Simulation summary

- ytterbium beryllium germanide YbBeGe (space group P4/nmm, #129): r2SCAN meta-GGA net moment 0.00 μB per atom
- intermetallic Li15Ga4 (space group P-1, #2): DFT (PBE) net moment 0.00 μB per atom
- HfTi2N3Br3 (space group Pmmn, #59): r2SCAN+D3 net moment 0.00 μB per atom
- TaCoOs (space group P63/mmc): r2SCAN meta-GGA net moment 0.00 μB per atom
- calcium yttrium niobium oxide Ca2YNbO6 (space group P21/c, #14): r2SCANh net moment 0.00 μB per atom
- BeSe (beryllium selenide) (space group P42/mnm, #136): HSEsol net moment 0.00 μB per atom
- potassium tin sulfide K2Sn2S5 (space group C2/c, #15): r2SCAN+rVV10 net moment 0.00 μB per atom
- radium strontium thorium oxide RaSrTh2O6 (space group Pmn21, #31): r2SCAN meta-GGA net moment 0.00 μB per atom
- GdWO3N (space group Cc, #9): r2SCAN+rVV10 net moment 0.00 μB per atom
- Sr(ClO2)2 (strontium chlorite) (space group Ccce, #68): r2SCAN+rVV10 net moment 0.00 μB per atom
- calcite LuBO3 (space group R-3c): DFT (PBE) net moment 0.00 μB per atom
- GeO2 (space group P1): DFT (PBE) net moment 0.00 μB per atom
- sodium nickel oxide Na2Ni3O6 (space group C2/m, #12): r2SCAN+U net moment 0.00 μB per atom
- LaAg4F12 (space group Im-3): r2SCAN meta-GGA (remark: the magnetic order is undecided) net moment 0.00 μB per atom
- Na4NH2(NH2) (space group P1): r2SCAN meta-GGA net moment 0.00 μB per atom
- Tl2GeBr6 (space group P-3m1, #164): rev-vdW-DF2 net moment 0.00 μB per atom
- SrCaPb (space group P4/nmm): r2SCAN meta-GGA net moment 0.00 μB per atom
- silver manganese fluoride AgMnF6 (space group P-1, #2): r2SCAN+rVV10 (remark: the magnetic order is undecided) net moment 0.25 μB per atom
- sodium zinc telluride Na7Zn2Te (space group R3m, #160): DFT (PBE) net moment 0.00 μB per atom
- cesium platinum iodide Cs3PtI (space group Pm-3m, #221): r2SCAN+rVV10 net moment 0.00 μB per atom
- LiClO4 (lithium perchlorate) (space group Cmcm, #63): r2SCAN meta-GGA net moment 0.00 μB per atom
- lithium cobalt manganese nitride Li4CoMn2N3 (space group C2, #5): r2SCAN+rVV10 net moment 0.00 μB per atom
- Li2GeF6 (lithium hexafluorogermanate) (space group P-31m, #162): r2SCAN meta-GGA net moment 0.00 μB per atom
- Ni2SiO4 (dinickel orthosilicate) (space group Fd-3m, #227): r2SCAN+U+rVV10 net moment 0.00 μB per atom